We ran vdW-DF2 on a (10-10)-oriented hexagonal CdSe surface (14.9 Å thick film) and found that its EA is 4.91 eV. As measured, CdSe (wurtzite, P63mc) has an electron affinity of 4.95 eV (300 K).
We ran PBEsol on a (100)-oriented AgRb2Se4V surface (Fddd, orthorhombic) (4.4 Å thick film) and found that its EA is 3.76 eV.
When a (010)-oriented O2S2SnSr2 surface (C2/m, monoclinic) (3.8 Å thick film) is calculated with r2SCAN, the EA is 3.13 eV.
We ran PBEsol on a (010)-oriented La4N2O3 surface (C2/m, monoclinic) (3.7 Å thick film) and found that its EA is 1.47 eV.